Simulation summary

## SiO$_{2}$(101) (α-cristobalite, single SiOH: 4.9 nm⁻²), O atom (in C12H14O3Y; bonded to O and C; one of 2 alike) of the adsorbed product of the step O-Y(MeCp)2* + O3 → O-Y(MeCp)(MeCpO3)* (earlier: Y(MeCp)3 binds at O-H and loses MeCp as MeCpH), θ = 0.61 nm⁻²
HSE06 ΔSCF on r²SCAN+rVV10 geometries results
remark: not checked against measurements; the product may have lower forms; less sure, as electrons probably drifted into a level that the hole pulls down
core-level O 1s binding-energy shift (relative to O bonded to O in gaseous O3): -2.91 eV

## anatase TiO$_{2}$(001) hydroxylated to 4.7 terminal OH groups/nm², O atom (bonded to H and C, and to Ti of the surface) of intact adsorbed EtOH, θ = 0.78 nm⁻²
r²SCAN ΔSCF on r²SCAN+rVV10 geometries results
remark: not checked against measurements; the real surface's full reconstruction is left out
core-level O 1s binding-energy shift (relative to O bonded to H and C in gaseous EtOH): 0.44 eV
initial-state part of the O 1s shift (relative to O bonded to H and C in gaseous EtOH): 2.38 eV
final-state (screening) part of the O 1s shift (relative to O bonded to H and C in gaseous EtOH): -1.94 eV

## Ga$_{2}$O$_{3}$ (amorphous), O atom (neighbours Ga at 1.89 Å (which has 4 O), Ga at 1.93 Å (4 O), Ga at 1.98 Å (4 O); 2.02 Å from the defect) at an O vacancy (charge +2; the missing O was bonded to 3 Ga; nearest metals Ga at 2.3 Å, Ga at 2.3 Å, Ga at 2.5 Å, Ga at 3.1 Å and Ga at 3.1 Å)
HSE06 ΔSCF on r²SCAN geometries results
remark: not checked against measurements; a learned potential made the glass; without the cell's charged background, about 0.2 eV higher per unit of positive charge
core-level O 1s binding-energy shift (relative to its element's mean in the defect-free film): 0.54 eV

## a-InGaZnO (In:Ga:Zn = 4:1:1), O atom (of a hydroxyl; neighbours Zn at 2.06 Å (which has 4 O), In at 2.28 Å (6 O), In at 2.32 Å (5 O); H at 0.969 Å; 0.97 Å from the defect) at interstitial H (charge -1; as a hydroxyl; nearest metals Zn at 2.4 Å, In at 2.6 Å, In at 2.7 Å, In at 3.0 Å and In at 3.3 Å)
HSE06 ΔSCF on r²SCAN geometries results
remark: a learned potential made the glass; metals trap two of the electrons, and in HSE06 such forms are almost never as stable as charge +1; includes a lasting rearrangement of the glass; without the cell's charged background, about 0.2 eV higher per unit of positive charge
core-level O 1s binding-energy shift (relative to its element's mean in the defect-free film): 1.69 eV

## amorphous In-Ga oxide (In:Ga = 1:2), hydroxyl's O at interstitial H (charge -1; with two electrons trapped on metals)
r²SCAN ΔSCF results
remark: a learned potential made the glass; without the cell's charged background, about 0.2 eV higher per unit of positive charge; some sites may ionize in a larger cell; some sites aren't minima in HSE06; most sites include a lasting rearrangement of the glass; most sites are probably less stable than at charge +1
core-level O 1s binding-energy shift (relative to its element's mean in the defect-free film, mean over 33 sites): 0.89 eV
core-level O 1s binding-energy shift (relative to its element's mean in the defect-free film, lowest of 33 sites): 0.17 eV
core-level O 1s binding-energy shift (relative to its element's mean in the defect-free film, highest of 33 sites): 2.13 eV
core-level O 1s binding-energy shift (relative to its element's mean in the defect-free film, mean over the 6 sites where it's bonded to 2 Ga): 1.02 eV
core-level O 1s binding-energy shift (relative to its element's mean in the defect-free film, mean over the 4 sites where it's bonded to 2 In): 0.33 eV
core-level O 1s binding-energy shift (relative to its element's mean in the defect-free film, mean over the 4 sites where it's bonded to 2 In and 1 Ga): 1.00 eV

## a-InGaZnO (In:Ga:Zn = 3:2:1), O atom (neighbours Ga at 1.83 Å (which has 4 O), In at 2.10 Å (6 O), In at 2.13 Å (6 O); 2.52 Å from the defect) at interstitial H (charge -1; as H on metal; nearest metals Ga at 1.7 Å, Zn at 1.7 Å, Ga at 2.4 Å, In at 2.9 Å and In at 2.9 Å)
r²SCAN ΔSCF results
remark: not checked against measurements; a learned potential made the glass; usually not the lowest form at this charge; without the cell's charged background, about 0.2 eV higher per unit of positive charge
core-level O 1s binding-energy shift (relative to its element's mean in the defect-free film): -0.14 eV

## indium zinc oxide (amorphous, 1 In per 2 Zn), O atom (neighbours Zn at 1.98 Å (which has 4 O), Zn at 2.04 Å (4 O), Zn at 2.06 Å (4 O), In at 2.17 Å (6 O)), defect-free, melt-quenched sample 7
LAK ΔSCF on r²SCAN geometries results
remark: not checked against measurements; a learned potential made the glass
core-level O 1s binding-energy shift (relative to its element's mean in the defect-free film): 0.18 eV

## gallium zinc oxide (amorphous, 1 Ga per 1 Zn), O atom (neighbours Ga at 1.80 Å (which has 4 O), Zn at 1.91 Å (4 O), Zn at 1.95 Å (5 O)), defect-free, melt-quenched sample 6
HSE06 ΔSCF on r²SCAN geometries results
remark: not checked against measurements; a learned potential made the glass
core-level O 1s binding-energy shift (relative to its element's mean in the defect-free film): -0.52 eV

## indium gallium oxide (amorphous, 3 In per 1 Ga), O atom (neighbours Ga at 1.86 Å (which has 4 O), Ga at 1.94 Å (5 O), In at 2.23 Å (3 O); 2.61 Å from the defect) at an O vacancy with one H 2.6 Å away (charge -1; as H on metal; the missing O was bonded to 3 In; the metals nearest to the vacant site are In at 1.6 Å, In at 2.2 Å, In at 2.5 Å, In at 2.8 Å and Ga at 3.0 Å)
LAK ΔSCF on r²SCAN geometries results
remark: not checked against measurements; a learned potential made the glass; it may ionize in a larger cell; metals trap two of the electrons, and in HSE06 such forms are almost never as stable as charge +1; without the cell's charged background, about 0.2 eV higher per unit of positive charge
core-level O 1s binding-energy shift (relative to its element's mean in the defect-free film): 0.19 eV

## indium zinc oxide (amorphous, 2 In per 1 Zn), hydroxyl's O at interstitial H (charge +1)
r²SCAN ΔSCF results
remark: a learned potential made the glass; without the cell's charged background, about 0.2 eV higher per unit of positive charge; some sites aren't minima in HSE06; some sites include a lasting rearrangement of the glass
core-level O 1s binding-energy shift (relative to its element's mean in the defect-free film, mean over 32 sites): 1.52 eV
core-level O 1s binding-energy shift (relative to its element's mean in the defect-free film, lowest of 32 sites): 0.88 eV
core-level O 1s binding-energy shift (relative to its element's mean in the defect-free film, highest of 32 sites): 2.26 eV
core-level O 1s binding-energy shift (relative to its element's mean in the defect-free film, mean over the 5 sites where it's bonded to 2 In): 1.07 eV
core-level O 1s binding-energy shift (relative to its element's mean in the defect-free film, mean over the 10 sites where it's bonded to 2 In and 1 Zn): 1.65 eV
core-level O 1s binding-energy shift (relative to its element's mean in the defect-free film, mean over the 10 sites where it's bonded to 3 In): 1.58 eV

## a-InGaZnO (In:Ga:Zn = 5:1:6), O atom (neighbours Zn at 2.00 Å (which has 4 O), In at 2.09 Å (4 O), Zn at 2.11 Å (4 O), In at 2.30 Å (6 O); 2.69 Å from the defect) at an O vacancy (charge +2; the missing O was bonded to 2 In and 2 Zn; nearest metals Zn at 2.1 Å, In at 2.2 Å, In at 2.3 Å, Zn at 2.4 Å and Zn at 3.2 Å)
LAK ΔSCF on r²SCAN geometries results
remark: not checked against measurements; a learned potential made the glass; without the cell's charged background, about 0.2 eV higher per unit of positive charge
core-level O 1s binding-energy shift (relative to its element's mean in the defect-free film): 0.58 eV

## α-Al$_{2}$O$_{3}$ with a hydroxylated (0001) facet carrying terminal OH at 5.1 nm⁻² and bridged OH at 5.1 nm⁻², O atom (bonded to H and C; accepting an H bond from O, donating an H bond to O) of intact adsorbed acetylacetone (enol), θ = 0.73 nm⁻²
PBEsol ΔSCF on r²SCAN+rVV10 geometries results
remark: not checked against measurements; a bond of the surface opens
core-level O 1s binding-energy shift (relative to O bonded to H and C in gaseous Hacac): 0.64 eV

## monoclinic HfO$_{2}$(001) film on an amorphous SiO$_{2}$ substrate, O atom (bonded to 2 Si at 1.62 to 1.63 Å with an angle of 146°; 4.3 Å from the defect's centre; 3.6 Å into the amorphous SiO2 from the interface) at an O vacancy (charge +2; 6.2 Å into the amorphous SiO2 from the interface) in a stack
HSE06 ΔSCF results
remark: atoms' shifts narrowly missed their lab check; one small model of the interface; includes a wider rearrangement of the stack; atoms move off their sites; includes this model's interface dipole; not converged with the cell's size
core-level O 1s binding-energy shift (relative to the mean line inside the monoclinic HfO2 without the defect): 2.28 eV

## gallium zinc oxide (amorphous, 5 Ga per 1 Zn), O atom (neighbours Ga at 1.77 Å (which has 4 O), Ga at 1.79 Å (4 O); 2.09 Å from the defect) at an O vacancy (charge +2; the missing O was bonded to 3 Ga; nearest metals Ga at 1.6 Å, Ga at 2.2 Å, Ga at 2.6 Å, Ga at 3.3 Å and Ga at 3.4 Å)
HSE06 ΔSCF on r²SCAN geometries results
remark: not checked against measurements; a learned potential made the glass; includes a lasting rearrangement of the glass; without the cell's charged background, about 0.2 eV higher per unit of positive charge
core-level O 1s binding-energy shift (relative to its element's mean in the defect-free film): -0.17 eV

## W(001)/orthorhombic Hf$_{0.5}$Zr$_{0.5}$O$_{2}$/W(001) stack with 6.0 extra O atoms per nm², O atom (bonded to 2 W at 2.02 to 2.12 Å, 1 Zr at 2.17 Å and 1 La at 2.49 Å; bonded to the added La; 1.4 Å outside the electrode's outer plane that the polarization points towards) at La on Zr's site (2.7 Å into the orthorhombic Hf0.5Zr0.5O2 from the electrode's outer plane that the polarization points towards) in a stack
PBEsol ΔSCF on r²SCAN geometries results
remark: atoms' shifts narrowly missed their lab check; one small model of the interface; the stack has a lower, rebuilt form; includes a wider rearrangement of the stack; the shift's zero is unsure by a few tenths of an eV
core-level O 1s binding-energy shift (relative to the mean line 3 to 5.5 Å from the metal in the orthorhombic Hf0.5Zr0.5O2 without the defect): -0.04 eV
initial-state part of the O 1s shift (relative to the mean line 3 to 5.5 Å from the metal in the orthorhombic Hf0.5Zr0.5O2 without the defect): 0.55 eV
final-state (screening) part of the O 1s shift (relative to the mean line 3 to 5.5 Å from the metal in the orthorhombic Hf0.5Zr0.5O2 without the defect): -0.59 eV

## rhombohedral LaAlO$_{3}$ [R$\bar{3}$c], Sr incorporated on the La sublattice paired with F incorporated on the O sublattice, charge 0, atom: O with 2 Al at 1.89 Å, 3 La at 2.57 to 2.76 Å and 1 Sr at 2.61 Å, 2.6 Å from the defect
r²SCAN ΔSCF results
remark: such values missed their lab check
core-level O 1s binding-energy shift (relative to the perfect crystal): -0.08 eV
initial-state part of the O 1s shift (relative to the perfect crystal): -0.16 eV
final-state (screening) part of the O 1s shift (relative to the perfect crystal): 0.08 eV